1. GaTi₇F₂₄ (P1̄): r2SCAN+U shear modulus 26 GPa, Young's modulus 54 GPa